Simulation summary

Task: estimate the anisotropic Eliashberg theory in r²SCAN result for orthorhombic Ca3Cu4Zn4 (Immm, no. 71) (spin-orbit: if heavy).
Answer: superconducting temperature by anisotropic Eliashberg theory in r2SCAN, with any correction for spin-orbit coupling 0.0 K

Q: What does r²SCAN+U give for tetragonal BaWO4?
A: The volume is 16.8 Å³/atom.

Q: What does r²SCAN give for tetragonal Y2MgPd2 (P4/mbm, no. 127)?
A: The net moment is 0.00 μB/atom.

Q: What does r²SCAN give for orthorhombic Hf4MnN2 (Cmcm, no. 63)?
A: The ratio of the second-greatest to the greatest of the three principal plasma energies is 0.43, the share of sunlight that a flat surface absorbs is 48 %, the transmittance of daylight through a film 10 nm thick is 27 %, the plasmonic quality −ε1/ε2 at 633 nm is 0.00, the reflectance at 633 nm is 52 % and the contrast of the reflectance between polarisations at 633 nm is 6 points.

Task: estimate the r²SCAN result for trigonal GaSiO3 (P-31m, no. 162).
Answer: calculated band gap 4.26 eV

Task: estimate the G₀W₀@r²SCAN result for Mo2InN (P63/mmc).
Answer: lifetime of electrons at 2 eV by G0W0 5.2 fs, inelastic mean free path of electrons at 2 eV by G0W0 1.6 nm, inelastic mean free path of electrons at 5 eV by G0W0 0.9 nm, lifetime of holes at 2 eV by G0W0 5.8 fs and inelastic mean free path of holes at 2 eV by G0W0 2.2 nm

Q: What does r²SCAN, of the electrons alone, at long wavelengths give for thortveitite-type Sc2Si2O7?
A: The birefringence is 0.077 and the refractive index is 1.826.
When it is measured, the refractive index is 1.754 (at 589 nm, least principal value).

Task: estimate the r²SCAN result for the (21-32) surface plane of hexagonal ThMnCo4 (P-6m2, no. 187).
Answer: surface energy 1.97 J/m2

Task: estimate the r²SCAN+rVV10 result for Hg2CdZnS4 (I-42m).
Answer: largest acousto-optic figure of merit for longitudinal sound 29.90 10⁻¹⁵ s³/kg, largest Brillouin figure n⁷p²/ρv 175.8 10⁻⁹ m² s/kg, change of the mean refractive index with pressure -9.27 10⁻³ per GPa and largest stress-optic coefficient 44.41 per TPa

Task: estimate the r²SCAN result for the (10-17) surface of Sc2N (R-3m).
Answer: surface energy 1.48 J/m2

Q: What does HSE give for orthorhombic ordered Ba0.5Ca0.5TiO3 (Amm2, no. 38)?
A: The calculated least direct gap is 4.15 eV, the calculated band gap with spin-orbit coupling is 3.78 eV, the density is 5.03 g/cm³ and the energy above competing phases is 29 meV/atom.

Task: estimate the r²SCAN+rVV10 result for orthorhombic In2AlN3 (Cmc21, no. 36).
Answer: calculated least direct gap 0.89 eV